Simulation summary

Within optB88-vdW//rev-vdW-DF2, dissociation of adsorbed CH2CHNH2 into CHCHNH2* and H* on Si-terminated NiSi2(111) (remark: not checked against measurements) is found to have a ΔrE for separately adsorbed species of 0.06 eV. Within LC-ωPBE, a silicon dangling bond with three oxygen back bonds near the interface between SiO2 and Si(001) (model 2) (2.6 Å into the amorphous SiO2 from interface 1, total charge 0, reaction: among the atoms of Si• + HCl, a step that breaks H-Cl and Si-H and forms Si-H and Si-Cl) (remark: one path at one site in one model; a more direct path may be much lower; the dangling bond's spin starts on another atom; not checked against measurements) is found to have an energy barrier from the initial state to the transition state of 1.12 eV and an ETS − EFS of 0.97 eV.